Simulation summary

| formula | space group | measured | theory | result |
|---|---|---|---|---|
| Sc2Te2Se | Fdd2 | - | r2SCAN+rVV10 | average volume per atom 27.8 Å^3/atom |
| Li2MoTe3 | P-1 | - | r²SCAN | average volume per atom 27.6 Å^3/atom |
| ordered TiGe0.5Si0.5 | Pmc21 | - | r²SCAN | D_calc 5.32 g/cm^3; decomposition energy (negative if stable) 29 meV atom⁻¹; crystal binding energy relative to isolated atoms 5.18 eV atom⁻¹; N(EF) 0.21 per eV per atom |
| CdTe | Pbca | CdTe (F-43m): band gap 1.45 eV (bulk) | HSE06 with spin-orbit coupling | calculated E_gap 1.41 eV |
| NbV2Mn6 | I4/mmm | - | r²SCAN | average volume per atom 14.5 Å^3/atom |
| Hf2TaC2N | P63/mmc | - | r²SCAN | G 209 GPa; Young's modulus 503 GPa |
| AgAuF5 | C2 | - | r2SCAN+rVV10 | B0 36 GPa |
| MnGa3O6 | C2/c | - | r2SCAN+U | enthalpy of formation -2.07 eV atom⁻¹ |